First-principles data

Task: estimate the DFT-r2SCAN result for LiBaInSb2 (I-4m2).
Answer: formation enthalpy -0.83 eV per atom